Computed values

ωB97M-V/C-PCM//B3LYP-D4 run on HO₂⁻ (O-O intact) cleavage of the Ta-N bond of TaO(OH)₂-NHTaO(OH)₂ in aqueous solution, a cluster model of the oxidised surface of Ta nitride, 3 extra explicit H2O, [etchant] = 1 M, incoming ligand coordinates to the metal first (remark: this method missed its lab check; includes the metal's uptake of water; the metal may hold too few waters; forms with a further bridge, which can be much lower, were left out) finished: Gibbs energy of the first transition state relative to the separated reactants (Ta-O forms, 25 °C) = -181.5 kJ/mol, Gibbs energy of the first intermediate relative to the separated reactants (with the bond whole and a new group other than water on the metal, 25 °C) = -219.7 kJ/mol, Gibbs energy of the second transition state relative to the separated reactants (H transfer, 25 °C) = -206.0 kJ/mol, Gibbs energy of the second intermediate relative to the separated reactants (with the bond whole and a new group other than water on the metal, 25 °C) = -251.3 kJ/mol, Gibbs energy of the third intermediate relative to the separated reactants (with the bond whole and a new group other than water on the metal, 25 °C) = -258.5 kJ/mol
LC-ωPBE-D3(BJ)/SMD//B3LYP-D4 run on SiH₂(OH)-GeH₃ + H₂SO₅ reaction in water (Si–Ge bond oxidation, cluster model of SiGe), 3 additional explicit water molecules, 1 M preassociated etchant, stepwise oxidation (remark: this method missed its lab check; no saddle was found, so a constrained structure stands in for it) finished: Gibbs energy of the first transition state relative to the separated reactants (Si-O forms and 2 H transfers, 25 °C) = 57.6 kJ/mol
PBE0-D3(BJ)/SMD//B3LYP-D4 run on Si-Si bond oxidation in an aqueous medium with ClO⁻ as the oxidant (silicon represented by a SiHF₂-SiH₃ cluster), stepwise oxidative pathway, 1 M etchant, 3 added explicit waters (remark: this method missed its lab check; the vibrations don't confirm a saddle) finished: Gibbs energy of the first transition state relative to the separated reactants (Si-O forms, 25 °C) = 34.8 kJ/mol
LC-ωPBE-D3(BJ)/SMD//B3LYP-D4 run on aqueous oxidation of the Si-Si bond of Si(OSiH3)(SiH3)(OH)-SiH3 (a cluster model of silicon with oxygen) by peracetic acid, stepwise oxidative pathway, 1 M etchant, 3 added explicit waters (remark: this method missed its lab check; no saddle was found, so a constrained structure stands in for it) finished: Gibbs energy of the first transition state relative to the separated reactants (Si-O forms, 25 °C) = 77.4 kJ/mol
PBE0-D3(BJ)/SMD//B3LYP-D4 run on reaction WO₂(OH)-OWO₂OH + CH3COOH (aq, W-O cleavage, WO₃ cluster model), 3 extra explicit H2O, [etchant] = 1 M, incoming ligand coordinates to the metal first (remark: this method missed its lab check; includes the metal's uptake of water; the metal may hold too few waters; forms with a further bridge, which can be much lower, were left out) finished: Gibbs energy of the first transition state relative to the separated reactants (W-O forms, 25 °C) = -13.9 kJ/mol, Gibbs energy of the second transition state relative to the separated reactants (H transfer, 25 °C) = -9.0 kJ/mol, Gibbs energy of the second intermediate relative to the separated reactants (with the bond whole and a new group other than water on the metal, 25 °C) = -7.8 kJ/mol, Gibbs energy of the third transition state relative to the separated reactants (W-O breaks, 25 °C) = 13.0 kJ/mol
ωB97M-V/SMD//B3LYP-D4 run on the aqueous cleavage of the Si-B bond of SiF3-BH3⁻ (a cluster model of boron-doped silicon) by HF, 3 further explicit waters, etchant at 1 mol/L, associative path (remark: this method missed its lab check; in ωB97M-V/SMD it lies below a neighboring minimum, so is no barrier from that side) finished: Gibbs energy of the first transition state relative to the separated reactants (Si-F forms and H transfer, 25 °C) = 75.4 kJ/mol